{"compound": "crystal of SnO grown at anion share 1 and a temperature of 475 °C, with lithium doping of 10^17.65 per cm³", "method": "VASP (PBEsol with hybrid band edges)", "remark": "an upper limit", "log10 of the compensating charge concentration in cm⁻³": 12}
{"compound": "CuGaO2 with 10^19.65 magnesium dopant atoms per cubic centimetre, synthesized at 600 °C with the anion share set to 0.67 and the copper share to 1", "method": "Our DFT code (r2SCAN)", "remark": "an upper limit", "log10 of the compensating charge concentration in cm⁻³": 12}
{"compound": "Ge grown at 600 °C and doped with Ga to 10^19.8 cm⁻³", "method": "VASP (PBEsol with hybrid band edges)", "remark": "an upper limit", "log10 of the compensating charge concentration in cm⁻³": 12}
{"compound": "MoS2 with 20% WS2, doped with 10^20.26 cm⁻³ Nb, grown at 1100 °C with anion share 0.9", "method": "VASP (PBEsol with hybrid band edges)", "remark": "an upper limit", "log10 of the compensating charge concentration in cm⁻³": 12}
{"compound": "zinc-doped GaP with a dopant concentration of 10^17.6 cm⁻³, annealed at 500 °C after growth at 900 °C, an anion share of 0.3 and a hydrogen partial pressure of 10^−2 bar", "method": "HSE (33% exact exchange) defect energies in mass action", "remark": "an upper limit", "log10 of the compensating charge concentration in cm⁻³": 12}
{"compound": "gallium-doped GeO2 with a dopant concentration of 10^15 cm⁻³, annealed at 1000 °C after growth at 1300 °C, an anion share of 1 and a hydrogen partial pressure of 10^0 bar", "method": "Our DFT code (r2SCAN)", "remark": "hydrogen from H2 or its compound with the anion, whichever gives it the lower chemical potential; an upper limit", "log10 of the compensating charge concentration in cm⁻³": 12}
{"compound": "crystal of ZnTe grown at anion share 0.42 and a temperature of 485 °C, with phosphorus doping of 10^18.15 per cm³", "method": "Our DFT code (r2SCAN)", "remark": "an upper limit", "log10 of the compensating charge concentration in cm⁻³": 12}
{"compound": "crystal of MoTe2 grown at anion share 0.3 and a temperature of 800 °C, with niobium doping of 10^18.5 per cm³", "method": "VASP (PBEsol)", "remark": "an upper limit", "log10 of the compensating charge concentration in cm⁻³": 12}
{"compound": "lithium-doped ZnO with a dopant concentration of 10^18.1 cm⁻³, annealed at 900 °C after growth at 1150 °C, an anion share of 0.95 and a hydrogen partial pressure of 10^0 bar", "method": "Our DFT code (r2SCAN)", "remark": "hydrogen from H2 or its compound with the anion, whichever gives it the lower chemical potential; an upper limit", "log10 of the compensating charge concentration in cm⁻³": 12}
{"compound": "CuGaSe2, doped with 10^15 cm⁻³ Zn, grown at 950 °C with anion share 1 and copper share 1", "method": "HSE (33% exact exchange) defect energies with mass action", "log10 of the compensating charge concentration in cm⁻³": 17.78, "thermodynamic supersaturation [eV]": -1.46}
{"compound": "crystal of MoS2 grown at anion share 0.85 and a temperature of 1100 °C, with tantalum doping of 10^20.67 per cm³", "method": "VASP (PBEsol)", "remark": "an upper limit", "log10 of the compensating charge concentration in cm⁻³": 12}
{"compound": "WS2 with a MoS2 content of 20% and niobium doping of 10^16 cm⁻³, for a growth temperature of 700 °C and an anion share of 1", "method": "Our DFT code (r2SCAN)", "remark": "an upper limit", "log10 of the compensating charge concentration in cm⁻³": 12}